Computed values

Q: What does r2SCAN meta-GGA give for RhCrHf$_{2}$ (110) (P4/mmm) (6.8 Å thick layer)?
A: The magnetic moment is 0.70 μB per atom.

Task: estimate the HSE06 hybrid DFT result for the (11-20) surface of HfNb2VN4 (P3m1) (5.9 Å film).
Answer: magnetic moment 0.32 μB per atom

Q: What does DFT (PBEsol) give for PtPu$_{2}$ (001) (Pnma) (18.4 Å thick layer)?
A: The magnetic moment is 3.87 μB per atom.

Q: What does SOGGA give for the (110) surface of SrV3O8 (C2/m) (4.7 Å film)?
A: The magnetic moment is 0.08 μB per atom.

Task: estimate the BEEF-vdW result for Al$_{4}$Co$_{2}$Ru$_{3}$Ta (Amm2).
Answer: magnetic moment 0.01 μB per atom

Task: estimate the vdW-DF2 result for CuCeOS (P4/nmm).
Answer: magnetic moment 0.25 μB per atom

Task: estimate the r²SCAN+rVV10 result for NiCo$_{3}$ (001) (Pmmn) (12.8 Å thick layer).
Answer: magnetic moment 1.55 μB per atom

Q: What does DFT (PBEsol) give for AlCu$_{5}$Co (100) (I4mm) (5.2 Å thick layer) (remark: doubtful: the cells may differ in a second way, such as a distortion that only some of them made, so their differences needn't come from the stated change)?
A: The magnetic moment is 0.22 μB per atom.

Q: What does WC give for the (100) surface of NaFeF3 (Pnma) (8.5 Å film)?
A: The magnetic moment is 0.80 μB per atom.

Q: What does PBEsol+U give for TbAgTe2 (P-421m) (remark: not the ground state)?
A: The magnetic moment is 1.50 μB per atom.

Task: estimate the r2SCAN meta-GGA result for Co$_{4}$AlNiPt$_{4}$ (Cmmm).
Answer: magnetic moment 0.95 μB per atom

Task: estimate the r2SCAN meta-GGA result for a two-dimensional crystal of HfMoSn2Se8 (C2/m) (2-layer slab) (remark: not the ground state).
Answer: magnetic moment 0.16 μB per atom